* CrHfSnO6 [P-31c]: HSE06 calculated least direct gap 2.17 eV, calculated band gap with spin-orbit coupling 2.00 eV
* C26H34N2O4 [P-1]: r2SCAN+rVV10 calculated least direct gap 2.31 eV
* NiTlNaF6 [#163]: HSE06 calculated least direct gap 3.87 eV, calculated band gap with spin-orbit coupling 3.75 eV
* ordered Cd0.2Zn0.8Te [#156]: HSE06 calculated least direct gap 1.86 eV, calculated band gap with spin-orbit coupling 1.55 eV, calculated least direct gap with spin-orbit coupling 1.55 eV
* Tl2CaMnCl6 [R-3]: HSE06 calculated least direct gap 5.17 eV, calculated band gap with spin-orbit coupling 4.81 eV
* FeLi6O4 [#137]: HSE06 calculated least direct gap 3.25 eV
* IrCoCa2O6 [#2]: HSE06 calculated least direct gap 1.47 eV
* C4H5O2N3 [#4]: HSE06 calculated least direct gap 4.74 eV, calculated band gap with spin-orbit coupling 4.74 eV
* Rb2BeBr4 [P21/m]: HSE06 calculated least direct gap 5.72 eV, calculated band gap with spin-orbit coupling 5.65 eV
* NpLiRbBr5 [#15]: HSE06 calculated least direct gap 3.79 eV
* RuZn2La3Sr3O12 [#8]: r2SCAN calculated least direct gap 0.83 eV
* Cs2KCmF6 [#2]: HSE06 calculated least direct gap 6.03 eV, calculated band gap with spin-orbit coupling 5.31 eV
* AcRbS2 [#166]: HSE06 calculated least direct gap 3.86 eV, calculated band gap with spin-orbit coupling 3.66 eV, calculated least direct gap with spin-orbit coupling 3.73 eV
* AsPO4 [#62]: GW (G₀W₀@r2SCAN) calculated least direct gap 7.90 eV, quasiparticle weight at valence top 0.78, quasiparticle weight at conduction bottom 0.84, calculated band gap with spin-orbit coupling 7.86 eV, calculated least direct gap with spin-orbit coupling 7.89 eV
* CuSm2CsS4 [#63]: HSE06 (remark: 4f levels left out) calculated least direct gap 1.89 eV
* CsZn2PuBr8 [R-3]: r2SCAN+rVV10 calculated least direct gap 1.06 eV, calculated band gap with spin-orbit coupling 0.90 eV